r²SCAN predicts that Rb2Pb2Ge2O7 [P-3m1] has a gap slope with pressure of -32.3 meV/GPa, a theoretical gap slope with log volume of 1.25 eV, a theoretical least direct gap slope with log volume of 0.52 eV and a hydrostatic bulk modulus of 38.9 GPa. r²SCAN predicts that Gd2Ni2Al [Immm] has a states at the Fermi level of 0.71 per eV per atom. r²SCAN predicts that Ca5PtGa2 [I4/mcm] has an electrons per atom (filled shells, Pt 5d) of 9.5, a band centre from the Fermi level (filled shells, Pt 5d) of -2.67 eV, an electrons per atom (filled shells, Ga 4s) of 1.5, a band centre from the Fermi level (filled shells, Ga 4s) of -5.92 eV, an electrons per atom (filled shells, Ga 4p) of 3.1 and a band centre from the Fermi level (filled shells, Ga 4p) of -1.46 eV. r²SCAN+rVV10 predicts that Na3CeNp2Se6 [C2/m] has a nearest neighbours (Np–Se) of 2.95 Å, a nearest neighbours (Ce–Se) of 2.97 Å and a nearest neighbours (Na–Se) of 3.02 Å. r²SCAN predicts that CeIrH3 [Cmcm] has a sizes of spin moments (with spin-orbit coupling, Ce) of 0.85 μB and a net spin moment (with spin-orbit coupling) of 1.03 μB per formula unit. r²SCAN gives SnAs3 [Pmm2] a states at the Fermi level of 0.33 per eV per atom. r²SCAN+rVV10 predicts that CaGa2Se4 [I422] has a field gradient Vzz (Ca) of 0.50 ×10²¹ V/m², a field gradient's asymmetry (Ca) of 0.00, a quadrupole coupling size (Ca) of 0.495 MHz, a highest NQR line (Ca) of 0.106 MHz, a field gradient Vzz (Ga) of 1.41 ×10²¹ V/m² and a field gradient's asymmetry (Ga) of 0.69. r²SCAN gives MgCrSn4 [I4/mcm] a field gradient Vzz (Mg) of -1.15 ×10²¹ V/m², a field gradient's asymmetry (Mg) of 0.00, a quadrupole coupling size (Mg) of 5.52 MHz, a highest NQR line (Mg) of 1.66 MHz, a field gradient Vzz (Sn) of -11.8 ×10²¹ V/m² and a field gradient's asymmetry (Sn) of 0.22. r²SCAN predicts that TiNb14Mo [Cmmm] has a states at the Fermi level of 1.29 per eV per atom. r²SCAN+rVV10 predicts that C12H30N2O7 [R3] has an energy of formation of -0.36 eV per atom. r²SCAN predicts that La2Ni4Ge3As [P4mm] has a unscreened plasma energy of free electrons of 4.20 eV, a least unscreened plasma energy over polarisations of 3.83 eV, a lowest plasmon of 14.91 eV, a sunlight absorbed by an opaque piece of 48 %, a daylight through a 10 nm film of 35 % and a width of hyperbolic range of 0.00 eV. r²SCAN gives NdGdS3 [Cmcm] a hole mass (along c) of 0.35 m_e, a hole mass (along a) of 1.4 m_e and a hole mass (along b) of 1.5 m_e.